Formula  Space group  System  Functional  Remark  Energy of formation [eV]
BaRuSbO6  P312, no. 149  neutral Cu in an interstitial position (Cu_i), 27-atom cell, μi = μi(pure element)  MACE-MPA-0 (machine-learned potential)  -  0.57
MgMnSe2O8  I-4m2  neutral Mg-on-Se antisite (site 2 of 2), 36-atom cell, from the pure elements  r2SCAN+rVV10  doubtful: it includes the strain energy of another functional's geometry  -1.39